Calculated properties

Calculations on Cd4MnTe5 (I-4) (face: (1 3 1)) with r²SCAN+rVV10 yield a share of the equilibrium shape on {131} of 0.0 %.
Calculations on a neutral Lu vacancy in Lu4Hf3O12 (P-1) with DFT (r2SCAN) yield a change of the net moment by a vacancy of 1 μB.
Calculations on the (211) surface of Ba3MgO (Pm-3m) with r²SCAN+rVV10 yield a surface energy of 0.49 J/m2.
With DFT (r2SCAN), we obtain for a neutral Y monovacancy (V(Y)) in Y4AgS2 (R-3m) a change of the net moment by a vacancy of 1.06 μB.
With r²SCAN+rVV10, we obtain for a neutral Te monovacancy (V(Te)) in MgHg2Te3 (Cc) (Te-rich) a formation energy of 1.72 eV.
With the study of a defect (r²SCAN, against HSE06's band edges), we obtain for interstitial Br in SiP2O7 (P63/m) a defect's formation energy in mid-gap, under the growth that favours it of 3.70 eV and an interstitial's formation energy in mid-gap, from its element of 2.62 eV.
With DFT (r2SCAN), we obtain for Li2Tb2Ni15 (R-3m) a formation energy of -0.20 eV/atom.
Calculations on YAgAl2 (Cmcm) with DFT (r2SCAN) yield a density of 5.28 g/cm³, an energy above competing phases of 48 meV/atom, a cohesive energy of 3.97 eV/atom and a states at Fermi level of 0.39 per eV per atom.